Relaxed structures from a DFT study of these cases:
- C on O's site with added H near the interface of amorphous SiO2 on amorphous InGaZnO4
- C on O's site near the interface of amorphous SiO2 on amorphous InGaZnO4

They can include metastable forms and reference structures, such as a clean host or a free molecule. Learned potentials proposed many of the starting structures, and made any amorphous part.

A periodic cell (CGa20HIn20O149Si35Zn20, charge +4, net moment 1 μB), relaxed in HSE06:
246
Lattice="11 0 0 0 11 0 0 0 26.3236" pbc="T T T"
O 6.802 4.575 0.048
O 7.434 9.943 0.093
Si 9.104 10.061 0.109
Zn 8.808 2.14 0.443
O 6.604 1.912 0.475
O 4.559 3.769 0.525
Zn 0.337 5.756 0.509
O 1.411 7.51 0.486
O 2.147 2.476 0.632
Ga 6.126 0.161 0.684
O 9.52 0.463 0.694
O 1.967 10.399 0.696
In 5.251 5.809 0.835
O 9.398 6.064 0.922
O 9.72 8.949 1.169
O 6.305 7.628 1.284
Ga 0.528 8.683 1.678
Zn 3.006 3.812 1.899
In 8.329 7.452 1.863
In 1.897 0.973 2.038
O 9.067 3.256 2.033
O 1.053 4.679 2.076
Zn 5.146 8.892 2.517
O 5.989 10.707 2.463
O 3.266 8.27 2.614
O 4.439 5.31 2.701
Ga 10.699 3.551 2.769
O 0.376 1.876 3.111
Zn 7.861 2.395 3.148
O 0.033 7.424 3.058
O 0.769 9.996 3.051
O 3.305 0.017 3.27
O 3.103 2.588 3.443
O 6.039 2.72 3.438
O 8.108 8.505 3.628
Zn 0.899 5.812 3.723
Ga 2.472 9.485 3.697
Ga 5.67 4.466 3.83
Zn 3.917 6.863 3.771
Zn 7.432 10.304 3.761
O 7.143 5.574 3.925
In 4.847 1.12 4.004
O 8.553 0.917 4.204
In 10.608 0.382 4.308
O 10.466 4.473 4.409
O 5.263 8.144 4.476
In 9.941 8.143 4.66
O 2.464 6.205 4.865
Zn 6.926 7.338 5.029
Ga 2.342 2.26 5.084
O 6.177 10.901 5.216
In 8.619 4.875 5.279
O 4.876 4.627 5.501
O 2.446 9.164 5.512
O 1.145 0.956 5.625
O 9.948 9.943 5.622
O 3.824 1.428 5.904
O 7.448 3.278 5.926
O 8.679 6.897 5.852
O 1.889 3.774 6.037
Ga 1.961 7.526 6.143
Zn 5.15 9.333 6.074
In 7.581 1.152 6.178
O 0.182 7.292 6.158
Ga 3.234 5.038 6.319
H 10.193 2.258 6.573
Ga 5.775 3.772 6.918
Zn 0.264 4.123 6.88
In 2.165 10.753 6.99
O 6.353 8.086 7.122
O 9.581 4.929 7.345
C 9.729 1.732 7.425
O 2.877 6.576 7.392
Ga 9.925 6.855 7.477
Zn 10.431 9.765 7.483
O 5.974 2 7.576
O 4.194 10.174 7.571
Ga 4.44 1.011 7.716
O 4.004 4.076 7.811
O 6.702 5.079 7.876
O 7.538 10.949 7.94
O 10.41 0.759 7.982
Ga 7.503 9.096 8.126
O 9.217 8.43 8.218
O 9.049 2.437 8.336
O 1.205 9.428 8.256
O 2.733 1.377 8.471
Zn 5.748 6.696 8.461
Ga 8.134 4.135 8.589
Ga 2.667 3.214 8.722
O 0.917 3.779 8.758
O 0.265 6.551 8.851
Ga 6.82 1.169 9.277
In 2.278 7.069 9.387
O 4.38 7.631 9.496
O 5.083 0.631 9.716
Ga 10.863 4.994 9.702
Zn 9.703 1.113 9.846
O 7.041 3.02 9.813
O 6.902 8.985 9.875
In 4.822 9.562 9.932
O 9.013 4.985 9.983
Zn 1.078 9.721 10.193
O 3.504 3.159 10.433
Zn 5.385 3.829 10.541
O 6.145 5.767 10.642
O 7.934 0.597 10.684
O 3.203 5.804 10.749
O 2.957 10.16 10.907
O 10.463 10.57 10.872
In 3.234 1.179 11.009
O 1.433 8.06 11.165
In 8.48 9.498 11.165
Ga 7.919 5.811 11.298
O 9.866 2.364 11.436
O 0.536 5.027 11.4
Ga 4.687 6.678 11.402
Zn 2.388 4.312 11.6
O 8.853 7.332 11.722
In 7.831 2.458 11.882
O 1.437 1.764 12.013
O 5.753 2.427 12.125
O 4.831 8.455 12.081
Ga 10.832 0.946 12.283
In 0.359 6.889 12.52
Zn 10.535 3.877 12.602
O 7.698 4.492 12.582
In 2.791 8.983 12.838
O 3.662 1.175 13.094
O 4.625 5.653 13.132
O 7.674 9.464 13.067
Si 5.198 1.556 13.438
O 2.449 4.246 13.543
O 2.307 6.923 13.495
O 9.921 10.941 13.518
O 5.987 0.15 13.552
Ga 5.826 9.145 13.591
O 10.242 5.517 13.665
Zn 8.568 7.801 13.689
O 10.472 8.332 13.752
O 1.358 10.175 13.751
O 8.275 2.038 14.018
O 10.876 2.55 13.997
In 6.133 4.317 14.009
Si 3.198 5.647 13.995
In 2.079 2.199 14.091
Zn 7.883 0.119 14.178
Si 10.875 9.814 14.258
O 6.646 7.651 14.461
O 4.147 9.247 14.532
O 5.276 2.598 14.636
Si 9.54 2.501 14.958
Si 9.827 5.447 15.235
O 9.206 3.984 15.503
O 8.71 6.629 15.472
O 3.516 5.675 15.557
O 6.476 5.263 15.701
Si 7.059 6.723 15.745
O 10.398 9.945 15.808
O 2.093 2.047 16.044
O 0.125 5.695 16.121
Si 4.108 9.732 16.112
O 9.845 1.505 16.173
O 5.438 10.646 16.224
O 7.928 10.856 16.388
O 2.788 10.556 16.499
Si 9.555 0.004 16.699
O 4.401 3.74 17.087
Si 3.631 5.14 17.094
O 6.714 7.443 17.127
O 4.302 8.501 17.113
Si 6.528 0.231 17.247
Si 2.469 1.009 17.199
O 6.309 1.817 17.423
O 2.122 5.002 17.669
Si 0.612 5.577 17.658
Si 5.303 7.533 17.937
O 3.792 1.424 18.047
Si 4.959 2.545 18
O 4.507 6.141 18.011
O 1.244 0.895 18.24
O 0.587 7.082 18.247
O 9.87 10.819 18.243
O 10.57 4.638 18.466
O 6.497 10.518 18.681
Si 10.889 0.778 19.095
O 10.062 2.159 19.246
O 5.75 8.111 19.378
O 5.335 3.12 19.463
O 2.595 8.211 19.585
Si 10.292 3.672 19.737
Si 1.157 7.475 19.698
Si 5.884 9.649 19.904
O 4.365 10.026 20.332
O 3.071 4.029 20.418
O 0.203 0.127 20.523
O 1.352 6.106 20.52
O 0.16 8.482 20.472
O 0.595 3.607 20.666
Si 4.644 3.89 20.691
O 9.056 4.227 20.66
O 5.182 5.408 20.885
Si 3.313 8.919 20.859
Si 1.735 4.644 21.055
O 6.775 9.86 21.217
Si 0.58 9.792 21.34
O 3.994 7.735 21.75
O 2.16 9.688 21.69
O 4.88 3.071 22.062
Si 4.933 6.467 22.073
Si 8.75 4.051 22.236
O 6.405 7.001 22.438
O 7.468 3.121 22.477
O 1.853 4.782 22.654
O 10.796 9.811 22.735
Si 6.733 10.434 22.742
O 6.056 0.894 22.837
O 10.09 3.486 22.938
Si 6.067 2.484 22.971
O 8.828 8.075 22.953
O 8.452 5.455 23.096
O 8.299 10.656 23.132
O 4.283 5.648 23.35
Si 7.75 6.939 23.27
Si 9.398 9.526 23.432
O 6.006 9.427 23.75
Si 2.848 5.069 23.863
O 5.785 2.909 24.522
Si 10.478 3.447 24.5
O 2.907 3.669 24.703
O 0.634 2.365 24.794
O 2.23 6.275 24.781
O 7.407 6.961 24.885
O 2.863 0.89 25.013
O 2.727 9.049 24.996
O 9.67 9.54 25.027
O 10.765 4.923 25.148
O 9.024 3.152 25.214
Si 2.171 2.352 25.327
In 8.597 5.252 25.541
In 5.963 8.504 25.516
Si 2.625 7.567 25.665
Si 3.027 10.455 25.788
Si 5.886 3.227 26.086
O 4.197 7.274 26.102
O 4.634 10.317 26.272

A periodic cell (CGa20HIn20O149Si35Zn20, charge +3), relaxed in HSE06:
246
Lattice="11 0 0 0 11 0 0 0 26.3236" pbc="T T T"
O 6.787 4.579 0.059
O 7.421 9.945 0.07
Si 9.092 10.031 0.091
Zn 8.779 2.113 0.421
O 6.583 1.909 0.46
O 4.539 3.779 0.52
Zn 0.333 5.759 0.51
O 1.391 7.525 0.505
O 9.535 0.449 0.604
O 2.142 2.482 0.628
Ga 6.113 0.156 0.678
O 1.969 10.432 0.696
In 5.242 5.812 0.867
O 9.395 6.066 0.928
O 9.688 8.946 1.186
O 6.319 7.617 1.293
Ga 0.486 8.662 1.722
Zn 2.984 3.828 1.91
In 8.338 7.419 1.936
O 9.026 3.247 1.98
In 1.882 0.987 2.052
O 1.044 4.685 2.059
O 5.984 10.694 2.447
Zn 5.135 8.881 2.542
O 3.25 8.261 2.63
Ga 10.66 3.557 2.717
O 4.436 5.303 2.722
O 0.303 1.863 3.05
O 10.961 7.415 3.079
O 0.756 9.984 3.069
O 3.316 0.004 3.231
Zn 7.84 2.434 3.156
O 3.051 2.579 3.436
O 6.003 2.735 3.406
O 8.097 8.517 3.664
Ga 2.467 9.495 3.708
Zn 0.842 5.797 3.759
Zn 3.887 6.848 3.794
Zn 7.413 10.31 3.761
Ga 5.683 4.48 3.87
In 4.819 1.134 3.984
O 7.162 5.576 3.961
O 8.508 0.934 4.205
In 10.587 0.416 4.323
O 10.411 4.494 4.31
O 5.255 8.12 4.472
In 9.927 8.182 4.713
O 2.423 6.199 4.875
Ga 2.357 2.296 5.12
Zn 6.921 7.321 5.065
O 6.12 10.889 5.189
In 8.674 4.873 5.355
O 4.828 4.642 5.513
O 2.498 9.174 5.526
O 1.204 0.92 5.56
O 9.944 9.995 5.654
O 7.392 3.296 5.846
O 3.855 1.47 5.904
O 8.689 6.903 5.881
In 7.466 1.194 6.145
O 1.835 3.755 6.102
Zn 5.098 9.32 6.059
O 0.186 7.355 6.178
Ga 1.961 7.544 6.152
Ga 3.163 5.03 6.348
H 9.525 1.496 6.44
Ga 5.764 3.814 6.923
Zn 0.151 3.48 7.04
In 2.132 10.773 7.02
O 6.337 8.081 7.095
C 9.964 1.915 7.38
O 9.607 4.94 7.411
O 2.885 6.599 7.396
Ga 9.967 6.848 7.5
O 5.97 2.032 7.568
Zn 10.389 9.89 7.553
O 4.19 10.188 7.584
Ga 4.442 1.03 7.721
O 4.013 4.112 7.838
O 7.547 10.947 7.849
O 6.731 5.071 7.89
O 10.57 0.845 8.053
Ga 7.516 9.095 8.065
O 8.887 2.343 8.239
O 9.23 8.454 8.21
O 1.209 9.421 8.264
O 2.751 1.403 8.476
Zn 5.771 6.688 8.462
Ga 8.201 4.111 8.577
Ga 2.702 3.239 8.761
O 0.983 3.804 8.883
O 0.271 6.62 8.914
Ga 6.886 1.2 9.212
In 2.293 7.084 9.388
O 4.4 7.636 9.497
O 5.131 0.659 9.686
Ga 10.882 5.031 9.698
Zn 9.725 1.152 9.782
O 7.046 3.033 9.833
O 6.902 8.998 9.815
In 4.828 9.591 9.847
O 9.041 4.952 10.02
Zn 1.095 9.729 10.189
O 3.543 3.168 10.47
Zn 5.407 3.845 10.536
O 7.959 0.596 10.641
O 6.16 5.779 10.647
O 3.214 5.824 10.759
O 2.993 10.177 10.887
O 10.468 10.562 10.857
In 3.277 1.187 11.022
In 8.485 9.496 11.099
O 1.468 8.088 11.196
Ga 7.938 5.806 11.289
O 9.88 2.36 11.425
O 0.541 5.055 11.421
Ga 4.705 6.697 11.395
Zn 2.385 4.329 11.593
O 8.851 7.343 11.704
In 7.84 2.458 11.844
O 1.452 1.737 12.019
O 4.848 8.462 12.087
Ga 10.837 0.925 12.224
O 5.774 2.435 12.16
In 0.382 6.897 12.53
Zn 10.515 3.891 12.582
O 7.721 4.491 12.581
In 2.814 8.982 12.822
O 7.689 9.487 13.014
O 3.681 1.186 13.116
O 4.647 5.661 13.138
Si 5.216 1.565 13.468
O 2.476 4.243 13.54
O 2.323 6.921 13.508
O 9.962 10.963 13.522
O 6.002 0.154 13.583
Ga 5.843 9.167 13.575
O 10.232 5.535 13.665
Zn 8.578 7.824 13.659
O 10.478 8.343 13.75
O 1.391 10.158 13.772
O 8.293 2.045 14.002
O 10.888 2.603 14.007
In 6.155 4.311 13.994
Si 3.218 5.645 13.992
Zn 7.921 0.128 14.122
In 2.066 2.2 14.079
Si 10.899 9.821 14.256
O 6.687 7.702 14.47
O 4.163 9.251 14.532
O 5.305 2.602 14.668
Si 9.548 2.518 14.948
Si 9.824 5.452 15.232
O 9.188 3.993 15.505
O 8.724 6.642 15.49
O 3.522 5.673 15.561
O 6.47 5.296 15.675
Si 7.075 6.745 15.739
O 10.406 9.954 15.804
O 2.102 2.038 16.037
O 0.131 5.677 16.117
Si 4.115 9.731 16.108
O 9.849 1.516 16.165
O 5.436 10.654 16.241
O 7.933 10.86 16.393
O 2.793 10.546 16.508
Si 9.559 0.014 16.687
O 4.411 3.743 17.096
Si 3.639 5.141 17.093
O 6.723 7.446 17.133
O 4.308 8.498 17.11
Si 6.538 0.232 17.25
Si 2.475 1.005 17.193
O 6.32 1.819 17.438
O 2.13 5 17.673
Si 0.618 5.569 17.651
Si 5.309 7.534 17.935
O 3.796 1.423 18.046
Si 4.963 2.542 18.003
O 4.512 6.142 18.016
O 1.256 0.896 18.244
O 0.587 7.078 18.236
O 9.878 10.824 18.232
O 10.576 4.637 18.469
O 6.504 10.52 18.688
Si 10.895 0.775 19.089
O 10.071 2.157 19.244
O 5.749 8.113 19.38
O 5.327 3.113 19.472
O 2.59 8.22 19.573
Si 10.29 3.671 19.737
Si 1.157 7.474 19.685
Si 5.882 9.652 19.905
O 4.361 10.028 20.33
O 3.058 4.009 20.439
O 0.197 0.119 20.519
O 1.364 6.106 20.506
O 0.155 8.475 20.462
O 0.584 3.616 20.679
Si 4.634 3.876 20.701
O 9.044 4.213 20.651
O 5.162 5.397 20.891
Si 3.307 8.921 20.851
Si 1.728 4.649 21.064
O 6.764 9.865 21.225
Si 0.571 9.784 21.335
O 3.981 7.731 21.739
O 2.151 9.684 21.684
O 4.877 3.052 22.066
Si 4.917 6.464 22.074
Si 8.739 4.037 22.23
O 6.391 6.993 22.425
O 7.465 3.095 22.465
O 1.836 4.814 22.66
O 10.783 9.793 22.729
Si 6.725 10.418 22.759
O 6.051 0.881 22.872
O 10.082 3.481 22.932
O 8.816 8.052 22.918
Si 6.064 2.474 22.981
O 8.431 5.439 23.075
O 8.293 10.632 23.146
Si 7.736 6.921 23.258
O 4.266 5.656 23.354
Si 9.387 9.49 23.428
O 6 9.397 23.751
Si 2.831 5.083 23.876
O 5.781 2.93 24.52
Si 10.462 3.453 24.498
O 2.891 3.675 24.695
O 0.622 2.374 24.791
O 2.222 6.286 24.804
O 7.401 6.948 24.871
O 2.854 0.9 24.997
O 2.712 9.055 25.007
O 9.65 9.456 25.021
O 10.748 4.931 25.142
O 9.006 3.158 25.204
Si 2.159 2.357 25.329
In 5.963 8.494 25.535
In 8.583 5.251 25.563
Si 2.613 7.581 25.693
Si 3.019 10.47 25.789
Si 5.869 3.235 26.09
O 4.185 7.28 26.126
O 4.629 10.323 26.249

A periodic cell (CGa20HIn20O149Si35Zn20, charge +3), relaxed in HSE06:
246
Lattice="11 0 0 0 11 0 0 0 26.3236" pbc="T T T"
O 6.812 4.607 0.039
O 7.444 9.968 0.064
Si 9.113 10.041 0.086
O 6.628 1.94 0.45
Zn 8.841 2.14 0.432
O 4.565 3.803 0.494
Zn 0.341 5.769 0.506
O 1.397 7.561 0.507
O 9.575 0.462 0.57
O 2.135 2.539 0.602
Ga 6.157 0.193 0.666
O 2.09 10.517 0.721
In 5.256 5.84 0.831
O 9.408 6.091 0.897
O 9.68 8.956 1.196
O 6.326 7.644 1.276
Ga 0.461 8.647 1.742
Zn 3.003 3.882 1.863
In 8.33 7.403 1.932
O 9.09 3.269 1.996
In 1.987 1.05 2.066
O 1.049 4.713 2.073
O 6.005 10.723 2.44
Zn 5.169 8.905 2.53
O 3.29 8.301 2.617
O 4.445 5.341 2.687
Ga 10.71 3.551 2.757
O 0.785 9.984 3.033
O 0.406 1.889 3.11
O 10.95 7.392 3.079
Zn 7.888 2.421 3.15
O 3.093 2.608 3.345
O 6.048 2.778 3.296
O 3.332 0.053 3.378
O 8.1 8.505 3.657
Ga 2.484 9.507 3.705
Zn 7.485 10.326 3.729
Ga 5.698 4.496 3.815
Zn 0.863 5.8 3.764
Zn 3.913 6.881 3.775
O 7.175 5.614 3.864
In 4.95 1.153 3.96
O 8.619 0.896 4.069
In 10.657 0.392 4.319
O 10.439 4.464 4.392
O 5.275 8.163 4.469
In 9.918 8.141 4.714
O 2.456 6.214 4.849
Ga 2.402 2.295 5.028
Zn 6.914 7.326 5.041
O 6.266 10.95 5.208
In 8.602 4.862 5.293
O 4.896 4.721 5.482
O 2.345 9.149 5.505
O 1.268 0.944 5.586
O 10.002 9.947 5.632
O 4.027 1.756 5.787
O 7.354 3.279 5.789
O 8.648 6.879 5.875
O 1.88 3.789 5.985
Zn 5.218 9.366 6.045
Ga 1.933 7.509 6.142
In 7.75 1.112 6.204
O 0.162 7.215 6.155
Ga 3.23 5.041 6.302
H 10.269 2.318 6.704
Ga 5.772 3.742 6.862
Zn 0.233 3.998 6.869
In 2.091 10.707 7.034
O 6.312 8.045 7.138
C 9.583 1.669 7.317
O 9.58 4.896 7.348
O 2.872 6.577 7.389
O 4.158 10.265 7.383
Ga 4.449 1.067 7.495
Ga 9.922 6.81 7.494
Zn 10.351 9.792 7.544
O 6.003 2.001 7.639
O 4.005 4.084 7.789
O 6.692 5.019 7.89
O 10.349 0.715 7.968
O 7.402 10.845 7.996
O 9.196 8.385 8.222
Ga 7.464 9.023 8.178
O 1.174 9.371 8.293
O 2.791 1.381 8.363
O 8.995 2.411 8.369
Zn 5.709 6.643 8.446
Ga 8.115 4.065 8.614
Ga 2.684 3.193 8.699
O 0.933 3.747 8.749
O 0.258 6.527 8.875
Ga 6.777 1.123 9.284
In 2.267 7.066 9.381
O 4.374 7.638 9.512
Ga 10.856 4.946 9.681
Zn 9.699 1.134 9.795
O 5.084 0.551 9.866
O 7.005 2.988 9.88
O 9.006 4.956 9.985
O 6.93 8.86 9.953
In 4.884 9.518 10.1
Zn 1.08 9.706 10.218
O 3.495 3.128 10.426
Zn 5.362 3.818 10.525
O 7.933 0.574 10.698
O 6.145 5.748 10.662
O 3.2 5.78 10.737
O 10.459 10.56 10.866
In 3.285 1.146 11.036
O 2.937 10.129 10.967
O 1.419 8.035 11.178
In 8.507 9.498 11.165
Ga 7.93 5.79 11.298
O 9.862 2.345 11.445
O 0.522 4.993 11.392
Ga 4.681 6.644 11.406
Zn 2.37 4.288 11.585
O 8.901 7.293 11.748
In 7.817 2.438 11.865
O 1.447 1.719 12.018
O 4.832 8.425 12.113
Ga 10.826 0.922 12.249
O 5.745 2.471 12.216
In 0.306 6.869 12.488
Zn 10.502 3.859 12.593
O 7.726 4.478 12.596
In 2.762 8.945 12.861
O 3.667 1.167 13.136
O 4.617 5.636 13.141
O 7.677 9.446 13.066
Si 5.197 1.547 13.496
O 2.454 4.217 13.536
O 2.284 6.892 13.49
O 9.938 10.93 13.522
O 5.99 0.135 13.563
Ga 5.828 9.139 13.611
O 10.245 5.493 13.673
Zn 8.567 7.788 13.695
O 10.472 8.317 13.771
O 1.368 10.15 13.807
O 8.278 2.026 14.025
O 10.876 2.557 14.01
In 6.129 4.269 13.985
Si 3.183 5.625 13.99
Zn 7.9 0.11 14.147
In 2.055 2.176 14.088
Si 10.874 9.798 14.275
O 6.646 7.657 14.485
O 4.142 9.236 14.545
O 5.293 2.563 14.713
Si 9.541 2.493 14.961
Si 9.823 5.429 15.236
O 9.201 3.97 15.523
O 8.702 6.606 15.476
O 3.492 5.664 15.558
O 6.455 5.245 15.673
Si 7.051 6.697 15.744
O 10.378 9.932 15.822
O 2.087 2.027 16.047
O 0.121 5.69 16.121
Si 4.105 9.727 16.12
O 9.848 1.498 16.18
O 5.423 10.66 16.23
O 7.919 10.858 16.393
O 2.783 10.536 16.526
Si 9.544 0.001 16.704
O 4.386 3.739 17.1
Si 3.618 5.139 17.094
O 6.72 7.397 17.143
O 4.323 8.499 17.118
Si 6.523 0.235 17.245
Si 2.463 0.998 17.206
O 6.306 1.819 17.443
O 2.112 5.004 17.681
Si 0.605 5.586 17.655
Si 5.309 7.52 17.944
Si 4.948 2.543 18.006
O 4.492 6.14 18.016
O 3.786 1.419 18.055
O 0.583 7.099 18.227
O 1.242 0.887 18.255
O 9.858 10.826 18.252
O 10.559 4.657 18.469
O 6.502 10.51 18.674
Si 10.88 0.783 19.099
O 10.067 2.173 19.245
O 5.755 8.108 19.384
O 5.318 3.119 19.471
O 2.591 8.243 19.56
Si 10.284 3.688 19.736
Si 1.159 7.496 19.675
Si 5.891 9.65 19.901
O 4.373 10.037 20.323
O 3.053 4.014 20.447
O 0.18 0.137 20.534
O 1.371 6.124 20.485
O 0.16 8.493 20.458
O 9.039 4.234 20.648
O 0.58 3.639 20.675
Si 4.63 3.885 20.701
Si 3.31 8.939 20.841
O 5.157 5.408 20.881
Si 1.727 4.671 21.06
O 6.785 9.878 21.209
Si 0.574 9.799 21.338
O 3.981 7.747 21.724
O 2.158 9.708 21.672
O 4.884 3.064 22.066
Si 4.921 6.482 22.059
Si 8.741 4.055 22.227
O 6.4 7.005 22.398
O 7.473 3.105 22.457
O 1.831 4.86 22.653
O 10.8 9.793 22.738
Si 6.744 10.429 22.745
O 6.067 0.89 22.858
O 10.089 3.505 22.922
O 8.824 8.06 22.903
Si 6.073 2.483 22.975
O 8.428 5.453 23.079
O 8.31 10.639 23.142
Si 7.734 6.94 23.247
O 4.271 5.687 23.346
Si 9.399 9.492 23.428
O 6.016 9.4 23.724
Si 2.828 5.135 23.868
O 5.799 2.938 24.512
Si 10.484 3.47 24.484
O 2.897 3.729 24.686
O 0.647 2.391 24.751
O 2.225 6.347 24.788
O 7.397 6.971 24.857
O 2.901 0.955 24.975
O 2.724 9.112 25.015
O 9.659 9.441 25.021
O 10.777 4.948 25.128
O 9.034 3.175 25.202
Si 2.178 2.399 25.308
In 8.604 5.273 25.533
In 5.977 8.53 25.524
Si 2.619 7.633 25.691
Si 3.076 10.531 25.776
Si 5.902 3.257 26.079
O 4.191 7.32 26.116
O 4.691 10.366 26.205

A periodic cell (CGa20HIn20O149Si35Zn20, charge +2, net moment 1 μB), relaxed in HSE06:
246
Lattice="11 0 0 0 11 0 0 0 26.3236" pbc="T T T"
Si 9.265 10.156 0.078
O 4.655 10.368 0.093
O 7.574 10.037 0.179
O 6.675 1.97 0.414
O 9.71 0.607 0.482
Zn 8.812 2.22 0.518
Zn 0.419 5.851 0.53
O 1.51 7.54 0.491
O 4.612 3.83 0.562
Ga 6.207 0.23 0.671
O 2.128 2.575 0.719
O 2.008 10.48 0.825
In 5.354 5.866 0.898
O 9.518 6.111 0.983
O 6.611 7.523 1.106
O 9.96 9.103 1.137
Ga 0.837 8.799 1.807
In 8.583 7.646 1.858
Zn 2.978 3.94 1.966
O 9.031 3.352 2.082
In 1.846 1.093 2.175
O 1.039 4.832 2.184
O 5.949 10.921 2.454
Zn 4.563 9.487 2.631
O 4.289 5.484 2.677
Ga 10.646 3.736 2.813
O 2.695 8.495 2.756
O 10.932 7.628 3.11
O 5.926 2.937 3.229
O 0.671 10.295 3.172
O 0.353 2.095 3.264
Zn 7.789 2.651 3.299
O 3.044 2.58 3.449
O 3.392 10.998 3.361
O 8.119 8.683 3.591
Zn 3.662 7.058 3.725
Zn 7.371 10.429 3.7
Ga 5.529 4.625 3.821
O 6.975 5.754 3.906
Zn 0.789 6.037 3.853
In 4.883 1.321 3.994
Ga 2.216 9.765 4.047
O 8.495 1.03 4.144
O 5.069 8.366 4.257
O 10.294 4.673 4.437
In 10.548 0.624 4.464
Zn 6.811 7.566 4.805
In 9.895 8.359 4.774
O 2.363 6.342 4.959
O 6.15 0.004 5.198
Ga 2.393 2.305 5.19
In 8.377 5.096 5.35
O 4.728 4.686 5.466
O 1.349 0.84 5.611
O 7.242 3.342 5.639
O 2.465 9.248 5.731
O 8.555 7.114 5.8
O 9.913 10.155 5.772
O 4.04 1.787 5.912
Zn 4.992 9.447 5.957
In 7.618 1.244 6.136
O 1.727 3.789 6.057
O 0.156 7.342 6.141
Zn 10.793 3.791 6.225
Ga 3.074 5.079 6.266
Ga 1.902 7.687 6.535
Ga 5.634 3.707 6.816
O 6.205 8.132 6.931
C 9.74 2.237 6.96
H 10.3 1.304 7.062
O 9.419 5.051 7.283
In 1.963 10.702 7.336
O 3.086 6.561 7.415
Ga 9.962 6.876 7.486
O 6.101 1.975 7.552
O 4.191 10.238 7.552
Ga 4.494 1.05 7.674
Zn 9.869 10.196 7.733
O 3.908 4.037 7.754
O 6.577 5.034 7.771
O 7.807 10.89 7.852
Ga 7.423 8.977 8.006
Zn 5.412 6.641 8.074
O 9.133 2.5 8.154
O 9.175 8.409 8.223
O 1.648 8.799 8.248
O 2.801 1.385 8.452
Ga 8.081 4.171 8.533
O 0.273 0.166 8.606
Ga 2.626 3.205 8.725
O 0.353 6.404 8.753
O 0.814 3.451 9.017
Ga 6.954 1.095 9.259
Zn 10.701 1.832 9.441
In 2.323 7.103 9.418
O 4.482 7.565 9.498
O 5.152 0.641 9.627
Ga 10.868 4.932 9.658
O 6.856 9.011 9.746
O 7.097 2.981 9.755
In 4.792 9.561 9.78
O 9.022 4.953 9.931
Zn 0.946 9.629 10.037
O 3.5 3.126 10.428
Zn 5.411 3.741 10.54
O 6.174 5.607 10.739
O 3.223 5.79 10.733
O 7.835 0.517 10.765
O 2.965 10.103 10.779
In 3.231 1.117 10.935
O 10.371 10.226 10.979
In 8.425 9.459 11.067
O 1.426 8.045 11.187
O 9.958 2.285 11.26
Ga 7.952 5.727 11.29
Ga 4.752 6.635 11.341
O 0.519 5.008 11.379
Zn 2.391 4.318 11.574
O 8.816 7.276 11.703
In 7.907 2.368 11.76
O 1.379 1.52 11.924
Ga 10.733 0.711 12.037
O 5.815 2.469 12.145
O 4.83 8.4 12.065
Zn 10.476 3.841 12.538
In 0.36 6.863 12.52
O 7.879 4.376 12.562
In 2.793 8.913 12.759
O 3.679 1.205 13.006
O 7.661 9.431 13.01
O 4.654 5.582 13.116
Si 5.213 1.545 13.409
O 5.973 0.124 13.524
O 2.47 4.167 13.505
O 2.325 6.846 13.471
Ga 5.828 9.115 13.542
Zn 8.57 7.789 13.642
O 9.982 10.96 13.551
O 10.268 5.488 13.661
O 10.465 8.305 13.755
O 1.414 10.081 13.78
In 6.203 4.228 13.905
Zn 7.907 0.095 14.044
O 8.311 1.999 13.951
In 1.995 2.09 13.971
O 10.891 2.613 13.977
Si 3.223 5.57 13.958
Si 10.908 9.783 14.242
O 6.668 7.646 14.455
O 4.165 9.211 14.503
O 5.321 2.547 14.635
Si 9.559 2.475 14.908
Si 9.828 5.399 15.214
O 9.185 3.943 15.486
O 3.505 5.626 15.535
O 8.72 6.584 15.459
O 6.476 5.217 15.601
Si 7.069 6.669 15.696
O 10.431 9.912 15.8
O 2.158 1.962 15.935
O 9.863 1.48 16.133
O 0.118 5.635 16.125
Si 4.138 9.676 16.078
O 5.459 10.6 16.229
O 7.95 10.82 16.39
O 2.819 10.482 16.5
Si 9.576 10.978 16.66
Si 2.506 0.964 17.124
O 4.425 3.709 17.065
Si 3.644 5.101 17.061
O 6.737 7.343 17.112
O 4.338 8.443 17.081
Si 6.558 0.191 17.233
O 6.335 1.777 17.42
Si 0.628 5.523 17.645
O 2.141 4.959 17.662
Si 5.33 7.477 17.91
O 3.808 1.395 18.005
Si 4.978 2.509 17.968
O 4.513 6.096 18
O 1.275 0.88 18.164
O 0.59 7.024 18.249
O 9.904 10.789 18.209
O 10.613 4.581 18.481
O 6.529 10.494 18.686
Si 10.944 0.731 19.04
O 10.125 2.105 19.239
O 5.341 3.089 19.438
O 5.78 8.077 19.35
O 2.603 8.141 19.572
Si 10.353 3.609 19.743
Si 1.156 7.426 19.696
Si 5.892 9.616 19.886
O 4.358 9.979 20.273
O 3.119 4.066 20.432
O 0.298 0.084 20.462
O 0.173 8.452 20.465
O 9.097 4.122 20.65
O 1.331 6.076 20.552
O 0.652 3.562 20.687
Si 4.693 3.877 20.674
Si 3.338 8.859 20.828
O 5.281 5.376 20.878
Si 1.767 4.627 21.082
O 6.718 9.83 21.246
Si 0.624 9.764 21.315
O 4.045 7.69 21.715
O 2.196 9.619 21.682
O 4.926 3.041 22.035
Si 5.007 6.442 22.06
Si 8.799 4.015 22.233
O 6.455 7.022 22.434
O 7.51 3.101 22.517
O 1.906 4.772 22.679
O 10.839 9.845 22.706
O 8.887 8.1 22.837
Si 6.755 10.428 22.764
O 6.074 0.887 22.877
Si 6.091 2.483 22.988
O 10.133 3.476 22.97
O 8.533 5.469 22.952
O 8.338 10.669 23.056
Si 7.853 6.928 23.187
O 4.354 5.618 23.327
Si 9.431 9.537 23.379
O 6.093 9.451 23.849
Si 2.907 5.106 23.878
O 5.758 2.941 24.515
Si 10.526 3.511 24.536
O 2.342 6.38 24.728
O 0.683 2.427 24.832
O 2.937 3.742 24.777
O 7.584 6.959 24.803
O 9.658 9.52 24.974
O 2.905 0.967 25.138
O 10.844 4.996 25.148
O 2.768 9.142 25.079
O 9.083 3.248 25.274
Si 2.196 2.432 25.418
In 8.671 5.324 25.633
In 6.188 8.475 25.588
Si 2.72 7.625 25.686
Si 3.069 10.526 25.9
Si 5.912 3.286 26.078
O 4.275 7.35 26.172
O 6.841 4.62 26.32
